DFT results

compound  space group  functional  ρ [g/cc]  energy relative to competing phases [meV atom⁻¹]  atomization energy per atom [eV per atom]  DOS at the Fermi level [per eV per atom]
Sc6SbSe4  Cmcm  DFT (r2SCAN)  4.99  43  4.88  0.70